First-principles data

formula & system & functional & remark & energy relative to AbbA BcA stacking [meV per unit cell] & interlayer spacing between the facing atomic planes [Å] \\
\hline
parallel bilayer of HfSe2 on GaSe midway between AbbA BcA and AbbA CaB stacking & stacking sequence read from the bottom up, capital letters denote anions, lattice-matched by strain & optB86b-vdW & not checked against measurements; sensitive to the choice of valence shells & 20.41 & 3.253 \\